Calculated properties

Within r2SCAN+rVV10, a bilayer of α-In2Se3-type In2S3 (fourfold side down) on α-In2Se3-type In2S3 (fourfold side up) sliding from AcBbA BcCaB to AcBbA CaAbC stacking (sites lettered from the bottom, anions in capitals) (remark: not checked against measurements) is found to have a magnitude of the electrostatic potential step across a lone α-In2Se3-type In2S3 layer on this lattice of 1.64 V, a 2D elastic constant C11 of one layer of 87.1 N/m and a 2D elastic constant C12 of one layer of 32.7 N/m.